Computed values

- orthorhombic ZrSi$_2$ (zirconium silicide) (#63), dilute solid solution of iridium: r2SCAN meta-GGA heat of solution of Ir -0.03 eV, heat of solution of Ir at saturation 1.72 eV, change of volume by one atom of Ir 1.4 Å³
- orthorhombic Gd$_3$NiSi$_2$ (gadolinium nickel silicide) (#62): r2SCAN meta-GGA bulk modulus 78 GPa
- orthorhombic AuS$_2$Br (#20): HSE06 hybrid DFT calculated least direct gap 1.49 eV, calculated band gap with spin-orbit coupling 1.44 eV
- pyrophanite (MnTiO$_3$) (#148), O interstitial: r²SCAN+U binding energy of one added O atom -1.52 eV, volume that one added O atom takes up 6.7 Å³, change of the cell's net moment with one O atom added 0.00 μB, size of the change of volume on adding one O atom 6.74 Å³
- orthorhombic (NF$_4$)(BF$_4$) (#57): r²SCAN+rVV10 density 2.53 g/cm³, energy above competing phases -151 meV/atom, cohesive energy 3.42 eV/atom
- Sr7Cu16FeO24 (Cm): r²SCAN+U (remark: the magnetic order is undecided) magnetic moment 0.08 μB/atom
- monoclinic intermetallic LaMg$_3$Rh(10$\bar{1}$) surface (#11): r2SCAN meta-GGA surface energy 0.80 J/m2
- ZnZrF6 (R-3), (01-12) surface: r2SCAN meta-GGA (remark: may be polar) surface energy 1.82 J/m2
- orthorhombic Ca$_3$Pd$_4$P$_4$ (calcium palladium phosphide) (#71): r2SCAN meta-GGA density 5.82 g/cm³, energy above competing phases 75 meV/atom, cohesive energy 4.27 eV/atom, states at Fermi level 0.44 per eV per atom
- rhombohedral Sb$_{10}$Se$_3$ (#166): r²SCAN+rVV10 shear modulus 24 GPa, Young's modulus 60 GPa
- rhombohedral ordered ZnTe$_{0.5}$Se$_{0.5}$(11$\bar{2}$0) surface (#160): r2SCAN meta-GGA ionization potential 5.53 eV
- tetragonal Ba$_2$YFe$_3$O$_8$ (barium yttrium iron oxide) (#123): r2SCAN meta-GGA bulk modulus 142 GPa